Sr6SnSiO2 (space group Fm-3m) | optPBE-vdW (remark: doubtful: the cell and its end members may not have kept one structure) | energy of mixing ΔE_mix (reference states: Sr3SnO and Sr3SiO, both in space group Pm-3m) 4.283 meV atom⁻¹